DFT results

According to rev-vdW-DF2, In_Sn in free-standing puckered monolayer SnSe has a ground-state charge for electron chemical potential at midgap of -1 e.
At the HSE06 level, C interstitial within a freestanding 2H-MoTe2 monolayer shows a ground-state charge for electron chemical potential at midgap of 0.00 e, a most positive thermodynamically stable charge of 1 e and a minimum stable charge state of 0.00 e.
At the HSE06 level, a vacancy of Sb beside a vacancy of Sb in free-standing monolayer antimonene (buckled honeycomb) shows a ground-state charge for electron chemical potential at midgap of 0.00 e, a most positive thermodynamically stable charge of 0.00 e and a minimum stable charge state of -1 e.
According to r2SCAN+rVV10, an adatom of H on free-standing monolayer WSe2 (2H) under 2% biaxial tension has a ground-state charge for electron chemical potential at midgap of 1 e.
According to r2SCAN+rVV10, CH on S's site in free-standing monolayer 2H-WS2 has a ground-state charge for electron chemical potential at midgap of -1 e.
At the dielectric-dependent range-separated hybrid r2SCAN level, the Cl-on-Zr defect in suspended monolayer β-ZrNCl shows a ground-state charge for electron chemical potential at midgap of -1 e, a most positive thermodynamically stable charge of 2 e and a minimum stable charge state of -2 e.
According to dielectric-dependent range-separated hybrid r2SCAN, substitutional defect Zr_Mo in an unsupported 2H-MoSe2 sheet one monolayer thick has a ground-state charge for electron chemical potential at midgap of -1 e, a most positive thermodynamically stable charge of 1 e and a minimum stable charge state of -2 e.
At the rev-vdW-DF2 level, Pt-for-Pd substitution in suspended single-layer penta-PdS2 shows a ground-state charge for electron chemical potential at midgap of 0.00 e.
According to rev-vdW-DF2, N on S's site beside N on S's site in the same plane in free-standing monolayer 2H-MoS2 has a ground-state charge for electron chemical potential at midgap of 0.00 e.
At the dielectric-dependent range-separated hybrid r2SCAN level, an adatom of Li on free-standing monolayer 1T-PtSe2 shows a ground-state charge for electron chemical potential at midgap of 1 e, a most positive thermodynamically stable charge of 1 e and a minimum stable charge state of -1 e.
At the HSE06 level, an adatom of In on free-standing monolayer h-BN (remark: a further charge may be stable; a charge is only barely stable) shows a ground-state charge for electron chemical potential at midgap of 0.00 e, a most positive thermodynamically stable charge of 1 e and a minimum stable charge state of -1 e.
According to r2SCAN+rVV10, interstitial Ni inside the layer in free-standing monolayer GaSe has a ground-state charge for electron chemical potential at midgap of 0.00 e.
According to HSE06, substitutional defect N_Te in an unsupported 2H-WTe2 sheet one monolayer thick has a ground-state charge for electron chemical potential at midgap of -1 e, a most positive thermodynamically stable charge of 0.00 e and a minimum stable charge state of -1 e.
According to rev-vdW-DF2, a vacancy of As in free-standing monolayer arsenene (buckled honeycomb) has a ground-state charge for electron chemical potential at midgap of 0.00 e.
According to dielectric-dependent range-separated hybrid r2SCAN, F_S in free-standing monolayer 1T-ZrS2 has a ground-state charge for electron chemical potential at midgap of 1 e, a most positive thermodynamically stable charge of 1 e and a minimum stable charge state of 0.00 e.
According to dielectric-dependent range-separated hybrid r2SCAN, Ag_Sn in free-standing monolayer 1T-SnS2 has a ground-state charge for electron chemical potential at midgap of 0.00 e, a most positive thermodynamically stable charge of 1 e and a minimum stable charge state of -2 e.